Simulation summary

When an O atom (bonded to 2 In and 1 Ga; 2.76 Å from the defect) at an O vacancy holding two H (charge 0; as two H on metals; the missing O was bonded to 3 In and 1 Ga; nearest metals Ga at 1.9 Å, In at 2.3 Å, In at 2.4 Å, In at 2.8 Å and Zn at 3.3 Å) in low-density amorphous structure of InGaZnO4 at 5.53 grams per cubic centimetre is calculated with r2SCAN (remark: not checked against measurements; a learned potential made the glass; includes a lasting rearrangement of the glass; with the core hole its sign may differ), the initial-state ΔBE(O 1s) vs. the O mean in the defect-free film is -0.22 eV and the initial-state ΔBE(O 1s) vs. the same atom without the defect is 0.01 eV.
When the Hf(OH)2I2···H2O precursor complex on the gas-phase protolysis pathway to Hf(OH)3I + HI (spin-zero state) is calculated with r2SCAN-D4//ωB97X-D3(BJ) (remark: not checked against measurements), the H_rel (298 K, separated reactants as zero) is -66.1 kJ/mol.
We ran PBEsol on HSE06 geometries on the complex formed by a N-for-O substitution and a N-for-O substitution in HfO2 [Pca21, #29] (charge +3, spin 1/2, on the O site with 3 Hf at a mean 2.10 Å and the O site with 4 Hf at a mean 2.18 Å, about C1 symmetry, nucleus: O with 3 Hf at 1.96 to 2.12 Å, 3.06 Å from the atom with the most spin) (remark: the electron may be partly the host's own; the sign means little, as η is near 1) and found that its ¹⁷O quadrupole coupling constant is -1.15 MHz.
When an O atom (bonded to 1 In, 1 Ga and 1 Zn; to 1 In, 1 Ga and 2 Zn without the defect; 2.80 Å from the defect) at interstitial H (charge +1; as a hydroxyl; nearest metals Ga at 2.4 Å, Zn at 2.4 Å, Ga at 2.9 Å, Zn at 3.0 Å and In at 3.3 Å) in In-Ga-Zn oxide (amorphous, 2:1:2 metal atomic ratio) is calculated with r2SCAN (remark: not checked against measurements; a learned potential made the glass; without the cell's charged background, about 0.2 eV higher per unit of positive charge; with the core hole its sign may differ), the initial-state ΔBE(O 1s) vs. the O mean in the defect-free film is -0.13 eV and the initial-state ΔBE(O 1s) vs. the same atom without the defect is 0.08 eV.
When an In atom (bonded to 5 O; 2.69 Å from the defect) at an O vacancy holding two H (charge +2; as one H on metal and a hydroxyl; the missing O was bonded to 4 In; nearest metals In at 2.1 Å, In at 2.2 Å, In at 2.5 Å, In at 2.6 Å and Ga at 3.6 Å) in amorphous In-Ga oxide (In:Ga = 2:1) is calculated with r2SCAN (remark: not checked against measurements; a learned potential made the glass; without the cell's charged background, about 0.2 eV higher per unit of positive charge; with the core hole its sign may differ), the initial-state ΔBE(In 1s) vs. the In mean in the defect-free film is -0.22 eV and the initial-state ΔBE(In 1s) vs. the same atom without the defect is 0.17 eV.
When a Zn atom (bonded to 4 O; to 5 O without the defect; 3.97 Å from the defect) at interstitial H (charge -1; as H on metal; nearest metals Ga at 1.6 Å, Zn at 1.7 Å, Zn at 2.7 Å, Ga at 2.7 Å and Ga at 3.2 Å) in non-crystalline Ga-Zn oxide of metal composition Ga:Zn = 1:1 is calculated with r2SCAN (remark: such values missed their lab check; a learned potential made the glass; usually not the lowest form at this charge; includes a lasting rearrangement of the glass), the C_Q(⁶⁷Zn) is 14.8 MHz and the EFG tensor asymmetry is 0.78.
We ran RPBE at r2SCAN's lattice on the complex formed by a Be-for-Ga substitution and a P-for-N substitution in GaN (defect charge +1, C1 point symmetry) and found that its ⟨d(Be–N)⟩ over 3 N neighbors of the defect Be is 1.689 Å.
When a vanadium-for-Ge substitution in rutile GeO2 (total magnetic moment 0 μB for q = +1 and 1 μB for q = 0) is calculated with r2SCAN (remark: such values missed their lab check), the free-to-bound emission linewidth at 0 K (electron capture in charge state +1) is 0.56 eV.
We ran r2SCAN+rVV10 on the etch step (*O)2SiF2 + H2O(g) → (*O)SiF2(OH) + *OH (H2O breaking the Si-O back bond; once the site has reacted with 2 HF) on bare α-quartz SiO2(0001), closed by siloxane bridges (simulation cell with a 1.44 nm² cross-section parallel to the surface) (remark: this method missed its lab check on barriers) and found that its activation energy Ea, referenced to the adsorbed state is 0.98 eV, its transition-state energy relative to the separated reactants is 0.63 eV and its reverse activation barrier, Ea,rev is 0.85 eV.
We ran r2SCAN on PtCoO2 [R-3m, #166] (delafossite structure, in shear on (0001) along [01-10], other stresses relaxed) and found that its minimum Pt–O distance at maximum stress among atoms that are neighbors in the unstrained crystal is 2.16 Å, its d_max(Pt–O) at peak stress over pairs that are neighbors at zero strain is 2.16 Å, its minimum Co–O distance at maximum stress among atoms that are neighbors in the unstrained crystal is 1.88 Å and its d_max(Co–O) at peak stress over pairs that are neighbors at zero strain is 1.99 Å.
When a single Co adatom on Cu(100) with Ge in a quarter of its top layer is calculated with PBEsol (remark: not checked against measurements; the adatom is metastable, as it's lower once it enters or rearranges the surface; the added element's arrangement is assumed), the Ea for hopping along the fast-diffusion direction is 0.946 eV and the adatom–surface atom exchange barrier, Eex is 0.206 eV.
We ran rev-vdW-DF2 on an ordered monolayer of the alkene C8H8 (C-H* + R-CH=CH2 → C-CH2CH2R*, R = phenyl) on diamond(111) fully terminated by H, one H per top-layer C atom (4.56 molecules/nm², 2 per cell) (remark: this kind of calculation missed its lab check) and found that its coating thickness t (highest atom of the surface before coating to highest atom of the monolayer, H ignored) is 6.7 Å.
When the gas-phase ligand exchange Zr(N(CH3)2)4 + SiH2Cl2 → Zr(N(CH3)2)3Cl + SiH2ClN(CH3)2 is calculated with ωB97X-D3(BJ), the length of the newly formed Zr–Cl bond in the first product is 2.42 Å, the Zr–Cl Mayer bond order in the first product (new bond) is 0.97, the net atomic charge of Zr in the first product by Hirshfeld partitioning is 0.62 e, the interatomic distance R(Si-N) of the newly created bond in the second product is 1.70 Å, the Mayer bond order between the newly bonded Si and N atoms in the second product is 1.21 and the net charge on Si in the second product from Hirshfeld population analysis is 0.36 e.
When the surface step RuH2* + H* → RuH* + H2* on the Al/Ru-terminated (110) face of RuAl is calculated with r2SCAN+rVV10//rev-vdW-DF2 (remark: this method puts whole depositions too far uphill; the energy of spin polarization is rev-vdW-DF2's; the slab's lower magnetic state isn't used), the reaction energy relative to isolated adsorbed species, without coadsorbate interactions is 0.29 eV.
We ran harmonic transition-state theory on optB88-vdW//rev-vdW-DF2 on the reaction COH* → OH* + C* on Al/Cu-terminated η2-CuAl(001) (axes b < c < a) (remark: the same calculation in rev-vdW-DF2 missed its lab check on barriers) and found that its log10(kf/s⁻¹) at 200 °C is 12.7, its log10(kf/s⁻¹) at 300 °C is 12.8, its log10(kf/s⁻¹) at 400 °C is 12.9 and its log10 of the reverse rate coefficient in s⁻¹ per surface site at 300 °C, for unit coverages of the reacting species is -2.5.
When the first transition state in the aqueous oxidation of the Ge-Si bond of GeH2-Si on an edge of a ten-atom cage cut from silicon and capped with H, as on a (100) face, with Si elsewhere (a cluster model of SiGe) by H2O2 (3 further explicit waters, etchant at 1 mol/L, multistep oxidation; at this point: Si-O forms and 2 H transfers) is calculated with ωB97M-V/SMD//B3LYP-D4, the Ge-Si WBO (bond to leaving group) is 0.70, the IAO atomic charge at the Ge centre is -0.11 e and the IAO partial charge of the leaving silicon atom is 0.38 e.